First-principles data

| formula | space group | theory | maximum local moment m_max [μB] | net magnetization [T] | magnitude of the spin polarization at the Fermi level [%] | ferromagnetic stabilization energy relative to the lowest competing magnetic order [meV per magnetic atom] |
|---|---|---|---|---|---|---|
| Li3MnSb2 | P-4m2 | r2SCAN meta-GGA | 4.08 | 0.37 | 100 | 39 |